DFT results

MnSe4Si [#12] | HSE12s | total magnetic moment per atom: 0.50 μ_B/atom
Ag12CuNb8Ni3 [#166] | DFT-r2SCAN | total magnetic moment per atom: 0.61 μ_B/atom
CoIrAl [F-43m] | DFT-r2SCAN | total magnetic moment per atom: 0.79 μ_B/atom
ErOF (erbium oxyfluoride) [#67] | PBEsol+U | total magnetic moment per atom: 0.00 μ_B/atom
CrHf2Mn [#225] | SCAN | total magnetic moment per atom: 0.69 μ_B/atom
VBr3 (vanadium(III) bromide) [#12], AFM stacking of FM (001) layers | DFT (LDA) | total magnetic moment per atom: 0.00 μ_B/atom
CrN3NbTi [#156] | DFT (LDA) | total magnetic moment per atom: 0.35 μ_B/atom
Hf3Pt2FeAl3 [P-62m] | DFT-r2SCAN | total magnetic moment per atom: 0.13 μ_B/atom
Co2FeRuY4 [#6], -0.75% (010) biaxial strain | DFT-HSE06 (remark: doubtful: the cells may be in different spin or electronic states, so their differences needn't come from the stated change) | total magnetic moment per atom: 0.58 μ_B/atom
F6MoSr [#12] | BLYP | total magnetic moment per atom: 0.25 μ_B/atom
CoPt4Zn [#123] | rVV10 | total magnetic moment per atom: 0.45 μ_B/atom
Co5Ni [#65], +1.6% uniaxial deformation along [100], cell otherwise fixed | v2-sregTM | total magnetic moment per atom: 1.56 μ_B/atom
FeMn [Pm-3m] | DFT-PBEsol | total magnetic moment per atom: 1.51 μ_B/atom
HfVBr6 [P-31m], spins up-up-down | r²SCANh | total magnetic moment per atom: 0.12 μ_B/atom
NpSe2 [P4/nmm] | HISS | total magnetic moment per atom: 1.29 μ_B/atom
FeNiPd2 [#10], at 12 GPa | revTPSS | total magnetic moment per atom: 1.09 μ_B/atom
Co2Ni5Sn [#139] | DFT-r2SCAN | total magnetic moment per atom: 0.76 μ_B/atom
Fe2NNiPt [#123], at 5 GPa | DFT-r2SCAN | total magnetic moment per atom: 1.31 μ_B/atom
LaO6RuSr2 [#2] | DFT-PBEsol | total magnetic moment per atom: 0.30 μ_B/atom
Eu3SnTe5Zn [#160], (0001) in-plane biaxial strain of +3%, no out-of-plane cell relaxation | DFT-PBEsol | total magnetic moment per atom: 2.10 μ_B/atom
CoMg2Sc2 [#139], at 4 GPa | DFT-PBEsol (remark: doubtful: the k-mesh, or the interpolation on it, may be too coarse) | total magnetic moment per atom: 0.11 μ_B/atom
AuCuFe2O4 [#187] | PBEsol+SOC | total magnetic moment per atom: 1.05 μ_B/atom
F5OV2 [#5], (001) in-plane biaxial strain of -3.6%, no out-of-plane cell relaxation | DFT-PBEsol | total magnetic moment per atom: 0.38 μ_B/atom
TiFe2Sn [P4/mmm], on the lattice of TiFe2Al | BEEF-vdW | total magnetic moment per atom: 0.00 μ_B/atom